Na4Se3S (P3m1)
functional: hybrid DFT (HSE06)
enthalpy of mixing ΔH_mix from the P63/mmc end members NaSe and NaS: 7.416 meV/atom

TaMoW2Se8 (Pmm2)
functional: GFN1-xTB (tight binding)
mean atomic volume: 18.8 A^3/atom

Sc2ZnGa (P4/mmm), tin replacing gallium (SnGa), 1 out of 8
functional: r²SCAN+SOC
electronic DOS in a window of about ±0.4 eV centered on the Fermi energy: 0.570 states/eV per atom

Na2CdSiSe4 (I-42m)
functional: hybrid DFT (HSE06)
calculated Eg^dir: 3.042 eV
directionally averaged hole effective mass (harmonic mean): 0.913 m_e

keithconnite (Pd20Te7), selenium replacing tellurium (SeTe) (12-fold site), 1 out of 14
functional: DFT (r2SCAN)
remark: doubtful: it includes the strain energy of another functional's geometry
ΔE_sub: 0.73 eV

ordered CoGa0.5Al0.5, thin (110)-oriented layer, thickness: approx. 8 Å
functional: hybrid DFT (HSE06)
calculated bandgap energy: 0.00 eV

Ta2Fe3Ga (P63/mmc), (10-10) surface, 12.5 Å film
functional: hybrid DFT (HSE06)
electronic DOS in a window of about ±0.2 eV centered on the Fermi energy: 0.542 states/eV per atom
spin polarization near the Fermi level: 18.59 %
max. atomic spin moment ms: 3.272 μ_B

CdCo2F6 (P-31m), (10-10) surface, 9.0 Å film
functional: DFT (PBEsol)
electron affinity: 4.99 eV

MgRuGa (Amm2), (1 0 0) facet, film thickness 6.3 Å
functional: HISS
calculated bandgap energy: 0.00 eV

ilmenite-type ZnSnO3 (R-3), Hf substituting for Zn, 1 in 8
functional: r²SCAN+SOC
remark: doubtful: it includes the strain energy of another functional's geometry
ΔE_sub: -3.49 eV

Sc3PdAg2 (P4/mmm), (1 0 1) facet, film thickness 9.5 Å
functional: DFT (PBEsol)
surface energy: 1.53 J/m²

ordered Zr0.5Ti0.5SiO4 (I-4m2)
functional: DFT (r2SCAN)
median photon energy of the optical transitions: 8.023 eV

Ta3Si2 (P4/mbm), neutral tantalum monovacancy (VTa) (6-fold site), 30-atom supercell
functional: hybrid DFT (HSE06)
electronic DOS in a window of about ±0.4 eV centered on the Fermi energy: 0.324 states/eV per atom

Sr2OsH6 (Fm-3m), neutral strontium monovacancy (VSr), 72-atom cell, chemical potentials of the pure elements
functional: PET-OMat-S (machine-learned potential)
E_f: 2.82 eV

Cd2HgS2Te (Imm2)
functional: DFT (PBEsol)
mean atomic volume: 27.7 A^3/atom

Ta6AlGe (Pm-3), neutral aluminum-on-germanium antisite (AlGe), 32-atom supercell
functional: DFT (r2SCAN)
electronic DOS in a window of about ±0.4 eV centered on the Fermi energy: 1.041 states/eV per atom

ordered Ge1.5Si15.5Ga (Fmm2), two widely spaced dopants
functional: TM
calculated energy gap between occupied and unoccupied states: 0.000 eV

ZrSHBr (R3m), two-dimensional (2D) nanosheet, layer count 2
functional: r²SCAN+D3(BJ)-ATM
calculated Eg^dir: 0.899 eV

Ba5Ca (P4/mmm), (1 1 0) facet, film thickness 10.3 Å
functional: DFT (r2SCAN)
surface energy: 0.35 J/m²

Hf4Pd (I4/mmm), zirconium replacing hafnium (ZrHf) (13-fold site), 1 out of 20
functional: DFT (r2SCAN)
ΔE_sub: 0.04 eV

HfZr2S4Se2 (P3m1), lanthanum replacing hafnium (LaHf), 1 out of 4
functional: rVV10
remark: doubtful
ΔE_sub: 0.62 eV

Co6NiCu5 (Pm), Mn substituting for Co (site 3 of 6), 1 in 12
functional: DFT (r2SCAN)
lattice parameter along the a axis: 4.379 angstrom
unit-cell edge length b: 4.107 angstrom
cell parameter along the c axis: 7.512 angstrom
average bond length at the dopant site (12 nearest neighbors): 2.545 angstrom
relative change in volume per atom: 1.274 %

Ca2Mg4Zn (R-3m)
functional: DFT (PBEsol)
lowest Γ-point phonon frequency excluding acoustic modes (imaginary reported as negative): 61.23 cm-1

IrRh3 (Pmmm), (1 1 0) facet, film thickness 4.4 Å
functional: hybrid DFT (HSE06)
remark: doubtful: it includes the strain energy of another functional's geometry
surface energy: 2.37 J/m²